Computed values

[HISS+SOC] orthorhombic Rb2Cu2HfS4 (space group C222): lowest ω_opt(Γ) (< 0 if imaginary) = 42.16 cm^-1
[r2SCAN+D3(BJ)-ATM] trigonal ScCu2AlO4 (space group P-3m1): lowest ω_opt(Γ) (< 0 if imaginary) = 61.00 cm^-1, ⟨ε∞⟩ = 5.411, long-wavelength refractive index n∞ averaged over polarisation directions = 2.326, linear birefringence (e-ray index minus o-ray index) = -0.265
[DFT-HSE06] trigonal Sn4Si3C (space group P3m1), +0.75% (0001) biaxial strain: lowest ω_opt(Γ) (< 0 if imaginary) = 48.27 cm^-1
[SevenNet-l3i5 (machine-learned potential)] CaCoPH (space group R-3m): lowest ω_opt(Γ) (< 0 if imaginary) = 83.66 cm^-1
[DFT-PBEsol] InGa3Sb3As (space group P3m1): lowest ω_opt(Γ) (< 0 if imaginary) = 28.95 cm^-1, orientation-averaged phonon thermal conductivity at room temperature = 7.359 W/(m K), basal-plane (⊥ c) lattice thermal conductivity at room temperature = 8.380 W/(m K), lattice thermal conductivity κL along c at room temperature = 5.316 W/(m K), mean κ_lat of the monoisotopic crystal at room temperature = 7.433 W/(m K)
[PET-OMat-S (machine-learned potential)] tetragonal HfZrIn (space group P4/nmm), under biaxial strain of -3.6% in the (110) plane, other dimensions fixed: lowest ω_opt(Γ) (< 0 if imaginary) = 64.62 cm^-1
[WC] delafossite LaCuO2 (space group R-3m), +3% uniaxial strain along [11-20]: lowest ω_opt(Γ) (< 0 if imaginary) = 116.8 cm^-1
[PET-MAD-S 1.6 (machine-learned potential)] tetragonal ZnPdAu6 (space group I4/mmm): lowest ω_opt(Γ) (< 0 if imaginary) = 51.04 cm^-1
[DFT (LDA)] tetragonal LaFe2C2 (space group I4/mmm), +4.5% (001) biaxial strain: lowest ω_opt(Γ) (< 0 if imaginary) = 103.0 cm^-1
[r2SCAN+D3(BJ)] monoclinic ZrSn2S6 (space group C2/m): lowest ω_opt(Γ) (< 0 if imaginary) = 36.25 cm^-1
[SevenNet-0 (machine-learned potential)] monoclinic Sr2CaPd3Si6 (space group C2/m), constrained to the Sr2CaNi3Si6 lattice: lowest ω_opt(Γ) (< 0 if imaginary) = 12.07 cm^-1
[PBEsol+SOC] tetragonal CuIn2AsSe2 (space group I-4m2), -1.5% (001) biaxial strain: lowest ω_opt(Γ) (< 0 if imaginary) = 41.07 cm^-1